glassy InGaZnO4, O atom (bonded to 2 In and 1 Ga; 3.43 Å from the defect) at interstitial H (charge -1; as a hydroxyl; nearest metals Ga at 2.4 Å, Zn at 2.6 Å, In at 2.8 Å, Ga at 3.1 Å and Zn at 3.3 Å) | LAK on r²SCAN geometries (remark: such values missed their lab check; a learned potential made the glass; metals trap two of the electrons, and in HSE06 such forms are almost never as stable as charge +1; includes a lasting rearrangement of the glass) | ¹⁷O C_Q: 4.11 MHz